Crystal  Space group  Case  Theory  H atoms taken up per formula unit
ZrTiO4  P2/c  element: H  the filling of voids (a learned potential's choice of filling)  2
monoclinic NbAlO4  -  element: H  the filling of voids (r2SCAN)  1